According to ωB97M-V/SMD//B3LYP-D4, the second transition state in the aqueous cleavage of the Si-O bond of SiF3-OSi(NH2)3 (a cluster model of silicon oxynitride) by HF2⁻ (3 further explicit waters, etchant at 1 mol/L, associative path; at this point: Si-F forms) has a WBI(Si–O_leaving) of 0.60, an IAO charge on the central Si atom of 1.99 e, a partial charge on the leaving oxygen from intrinsic atomic orbital analysis of -1.02 e and a Wiberg bond index (WBI) for the incipient Si–F bond of 0.07.

At the ωB97M-V//PBE0-D3(BJ) level, the gas-phase reaction Ni(CO)3(PEt3) → Ni(CO)2(PEt3) + CO (remark: this method missed its lab check; unsure, as CCSD(T) disagrees) shows a bond-breaking enthalpy at 298 K of 112.8 kJ mol⁻¹, a reaction Gibbs energy, Δ_rG, at T = 298 K and p = 1 bar of 60 kJ mol⁻¹, a reaction Gibbs energy, Δ_rG, at T = 500 K and p = 1 bar of 24 kJ mol⁻¹ and a reaction Gibbs energy, Δ_rG, at T = 700 K and p = 1 bar of -12 kJ mol⁻¹.

At the r²SCAN+SOC + Boltzmann transport with a constant mean free path level, LaCoGe₃ (space group I4mm, No. 107) (r2SCAN structure) (remark: not checked against measurements) shows a transverse Lorentz-force magnetoresistance Δρ/ρ (mean over three axes, B × MFP = 100 T nm) of 0.78 %, a transverse Lorentz-force magnetoresistance Δρ/ρ (mean over three axes, B × MFP = 1000 T nm) of 30 %, a three-axis-averaged longitudinal orbital magnetoresistance at Bλ = 100 T·nm of 0.31 % and a three-axis-averaged longitudinal orbital magnetoresistance at Bλ = 1000 T·nm of 9.9 %.

According to DFT-r2SCAN, the Si_2O≡Si• center near the interface in model 2 of HfO₂/SiO₂ on Si(001) (0.5 Å into the Si from interface 1, the upper (001) face of Si against SiO2, total charge +1, reaction: Si-H + H on an anion → bare Si + H2) (remark: one path at one site in one model; the reactants have a lower arrangement; only H's modes are counted; the same calculation in HSE06 missed its lab check) has a change in forward barrier height due to zero-point energy, for hydrogen of -0.158 eV, a zero-point energy correction to the forward activation energy, with deuterium of -0.112 eV, a ΔE_ZPE,rev (H) of 0.061 eV, a zero-point energy correction to the reverse barrier for deuterium of 0.043 eV, a ZPE correction to the reaction energy (H) of -0.219 eV and a ΔE_ZPE (reaction, D) of -0.155 eV.

According to DFT-HSE06, TaV₂ Laves phase (space group Fd3̄m, No. 227) (r2SCAN structure) has a ρ₀λ product (constant mean free path approximation) of 10.7 ×10⁻¹⁶ Ω m².

At the CCSD(T)//ωB97X-D3(BJ) level, the gas-phase bond fission of Ga(O)H yielding GaO + H (remark: not checked against measurements) shows a 0 K bond dissociation energy of 3.08 eV.

According to transition-state theory on r²SCAN+rVV10, the reaction Ti-O + H2O → Ti-OH + H-O of one molecule with one Ti-O bond in amorphous TiSi2O6 (at one 1.79 Å bond picked as typical, with the attacked Ti bonded to 4 O, and the leaving O to 1 Si and 1 Ti at an angle of 165° to the bond) (remark: not checked against measurements; a learned potential made the glass; other bonds change too; may be several orders of magnitude too high; the search is unsure in glasses with a metal; the attacked bond doesn't fully break; counted from a lower form of the glass; no tunnelling or back reaction) has a log₁₀ of the pseudo-first-order rate constant per bond in s⁻¹, in equilibrium with gas at 1 bar and 25 °C of -8.3.

At the transition-state theory on r²SCAN+rVV10 level, the reaction BuCHCH2 → C6H11* + H* (by C-H scission; BuCHCH2 = 1-hexene) on bare Cu(111) (0.88 nm² cell, gas at 10 Pa) (remark: this method missed its lab check on sticking probabilities) shows an Arrhenius activation energy referenced to the adsorbed state at 250 °C of 0.75 eV, a log10(ν / s⁻¹) of the reaction out of the adsorbed state at 250 °C of 12.7, a log10 of the rate constant from the adsorbed state in s⁻¹ at 250 °C of 5.5, a log10 of the back-reaction rate constant in s⁻¹ at 250 °C of 6.8 and a log10 of the reaction probability at 250 °C of -3.4.

At the r²SCAN+rVV10 level, originally adsorbate-free bixbyite Y₂O₃(111) following oxygen-to-chlorine exchange (0.5 O removed per nm², 2 Cl added per O removed) (1.94 nm² cell) shows a mean Bader charge per added chlorine atom bonded to 3 Y of -0.80 e and an average Cl-Y distance for added Cl with 3 bonded Y neighbors of 2.853 Å.

At the DFT (LDA) level, wurtzite AlN with 4.17% Be and 4.17% Ge on the cation sublattice (stress-free, one quasi-random Al44Be2Ge2N48 cell) (remark: the same calculation in r2SCAN+rVV10 missed its lab check) shows a k_t² of 7.3 %.

According to transition-state theory on optB88-vdW//r²SCAN+rVV10, the reaction MoCl5 → MoCl4* + Cl* at a full inhibitor layer of aniline (bound by aniline → C6H6N* + ½ H2; 3.4 per nm²), less one molecule per cell, on bare WC(0001), ending in W (0.88 nm² cell, gas at 10 Pa) (remark: not checked against measurements; from a constrained structure, not a true saddle; the true top may be higher; with estimated vibrations) has an Arrhenius activation energy referenced to the adsorbed state at 400 °C of 0.42 eV, a log10 of the rate constant from the adsorbed state in s⁻¹ at 400 °C of 10.1, a log10 of the back-reaction rate constant in s⁻¹ at 400 °C of 12.0 and a log₁₀ of the forward reaction rate per surface site (s⁻¹) at 400 °C, back reaction ignored of 4.1.

According to scalar-relativistic PBE0, an isolated pair of neutral N and Ar atoms (lowest electronic state found, relative to the separate atoms) (remark: not checked against measurements) has an interatomic potential energy U(r) at r = 1.4 Å of 4.972 eV, an interatomic potential energy U(r) at r = 1.5 Å of 3.917 eV, an interatomic potential energy U(r) at r = 1.6 Å of 3.303 eV, an interatomic potential energy U(r) at r = 1.8 Å of 2.761 eV, an interatomic potential energy U(r) at r = 2 Å of 1.531 eV and an interatomic potential energy U(r) at r = 2.2 Å of 0.783 eV.

At the r²SCAN+rVV10//PBE0-D3(BJ) level, the gas-phase reaction CH2CHI → C2H2 + HI (remark: not checked against measurements) shows a molar enthalpy of reaction at 298 K of 146.9 kJ mol⁻¹.

According to DFT-r2SCAN, an Ta atom inserted into amorphous Ti₄₇N₃₃O₂₀ (relaxed from the largest voids, mean over sites) (remark: a learned potential made the glass) has a Q_B(Ta), relaxed site of 1.75 e, a volume assigned to tantalum at rest by Bader partitioning of the charge density of 13.2 Å3, a magnetic moment of Ta at its equilibrium site of 0.0 μ_B and a separation of the tantalum atom from its closest neighbor in the relaxed state of 1.99 Å.

According to ωB97M-V//r²SCAN+rVV10, H2 adsorbed on amorphous SiO2 with 4.1 OH per nm², carrying the product of O-H* + Ru(dmpd)2 → O-Ru(dmpd)* + Hdmpd (1.45 nm² cell) (remark: not checked against measurements; one patch of a glass that a learned potential made; the precursor's own reaction is doubtful; the slab has a lower form) has a molecular adsorption energy, E(surface + molecule) − E(surface) − E(molecule) of -0.62 eV.

According to B2GP-PLYP-D3(BJ)//ωB97X-D3(BJ), e + AlFCl → Cl + AlF+ + 2e (dissociative ionization, gas phase) (remark: not checked against measurements) has a thermodynamic threshold energy at 0 K of 12.46 eV.